Computed values

Zn4Te3S [Pmn21]; r²SCANh; calculated lowest direct bandgap: 2.42 eV; calculated E_gap with SO coupling: 2.22 eV; calculated density: 5.38 g cm⁻³; formation energy with respect to competing phases: 30 meV atom⁻¹
NiGaO2 [P2_1/m, No. 11]; r2SCAN meta-GGA; calculated lowest direct bandgap: 0.79 eV